Simulation summary

| Compound | Case | Theory | Remark | Standard deviation of the complete electron paramagnetic resonance line shape from hyperfine coupling to indium, gallium and hydrogen nuclei [mT] | Standard deviation of the full EPR spectrum due to In, Ga and H hyperfine splittings excluding the largest-contributing nucleus [mT] | Spin delocalization (participation ratio, fraction of the ~170-atom cell) |
|---|---|---|---|---|---|---|
| InGaZnO₄ (amorphous, quench rate = 3 K/ps) | O vacancy (charge +1; the missing O was bonded to 2 In and 1 Ga; nearest metals Ga at 1.7 Å, In at 1.9 Å, In at 2.4 Å, Zn at 3.2 Å and Zn at 3.3 Å) | r2SCAN | not checked against measurements; a learned potential made the glass; this form is never the stable one in HSE06 | 115.7 | 45.4 | 0.051 |